Computed values

With r2SCAN+rVV10, we obtain for the (110) Cu1 La1 Ni1 Y1 surface (Amm2) (slab thickness = 8.5 Å) a DOS within ~0.2 eV of E<sub>F</sub> of 0.994 states/eV per atom.